## WTaC2 [P4/mmm]
DFT (PBE) results
energy of formation: -0.21 eV per atom